Simulation summary

PBEsol+SOC gives cubic KRbWCl6 (space group No. 216) an electronic density of states near the Fermi level (within about 0.4 eV) of 0.661 states/eV per atom.

PBEsol predicts that rutile VO2 (space group No. 136) has an electronic density of states near the Fermi level (within about 0.4 eV) of 0.537 states/eV per atom, a spin polarization P close to the Fermi level of 71.44 % and a largest local spin magnetic moment μ_spin of 1.016 μ_B.

PBE gives Ga substituting for Ge in PtPdGeSi (space group P21/m) (1 in 8) an electronic density of states near the Fermi level (within about 0.4 eV) of 0.261 states/eV per atom.

r2SCAN predicts that trigonal Al2NAs (space group No. 156) has an electronic density of states near the Fermi level (within about 0.4 eV) of 0.072 states/eV per atom.

PBE gives a neutral vacant In site (site 2 of 2) in trigonal In2GaSb3 (space group No. 156) (24-atom supercell) an electronic density of states near the Fermi level (within about 0.4 eV) of 0.345 states/eV per atom.

optB88-vdW predicts that a neutral vacant N site (site 2 of 3) in hexagonal HfZr5N6 (space group No. 187) (36-atom supercell) has an electronic density of states near the Fermi level (within about 0.4 eV) of 0.301 states/eV per atom.

PBEsol predicts that a B dopant on a C site (next to 3 Ge and 1 Si) in triclinic GeSi3C (space group No. 1) (on 1 of 6 sublattice sites) has an electronic density of states near the Fermi level (within about 0.4 eV) of 0.093 states/eV per atom.

PBEsol predicts that cubic LiGd3Ag4 (space group No. 229) (remark: doubtful) has an electronic density of states near the Fermi level (within about 0.4 eV) of 1.548 states/eV per atom.

PBE gives neutral antisite Nb on the Pt sublattice in A15 Nb3Pt (32-atom supercell) an electronic density of states near the Fermi level (within about 0.4 eV) of 0.975 states/eV per atom.

WC predicts that an O dopant on a N site in rhombohedral TiHfCN (space group No. 160) (14.3% O substitution) has an electronic density of states near the Fermi level (within about 0.4 eV) of 0.305 states/eV per atom.

r2SCAN predicts that monoclinic Ta5Nb (space group No. 10) has an electronic density of states near the Fermi level (within about 0.4 eV) of 1.235 states/eV per atom.

r2SCAN predicts that a Se dopant on a N site in monoclinic BaN2 (space group No. 15) (on 1 of 16 sublattice sites) has an electronic density of states near the Fermi level (within about 0.4 eV) of 0.515 states/eV per atom.

PBEsol predicts that rocksalt VO (space group No. 225) has an electronic density of states near the Fermi level (within about 0.4 eV) of 0.649 states/eV per atom and a largest local spin magnetic moment μ_spin of 1.812 μ_B.

PBEsol predicts that a neutral vacant Pt site in rhombohedral RhPt (space group No. 166) (32-atom supercell) has an electronic density of states near the Fermi level (within about 0.4 eV) of 1.514 states/eV per atom.

r2SCAN gives Ti substituting for Ca in CaScPt4 (space group F-43m) (1 in 4) an electronic density of states near the Fermi level (within about 0.4 eV) of 0.620 states/eV per atom.

PBE gives rutile RuO2 an electronic density of states near the Fermi level (within about 0.4 eV) of 0.643 states/eV per atom.